Simulation summary

V_O with added N near the a-Al2O3/a-InGaZnO4 interface, within non-crystalline InGaZnO4, 2.4 Å from interface no. 1 by DFT (r2SCAN) (remark: one site in one model; a metastable level in HSE06; the glass itself may hold the carrier; includes a wider rearrangement of the stack; the same calculation in HSE06 missed its lab check) -> transition level above valence band of amorphous InGaZnO4 (+1/0) 0.96 eV
V_O with added H near the a-SiO2/a-InGaZnO4 interface, within non-crystalline InGaZnO4, 2.2 Å from interface no. 1 by HISS (remark: one site in one model; the glass itself may hold the carrier; the passivant doesn't stay bonded at the defect; includes a wider rearrangement of the stack; its depth differs with its charge; the same calculation in HSE06 missed its lab check) -> transition level above valence band of amorphous InGaZnO4 (+3/+1) 3.30 eV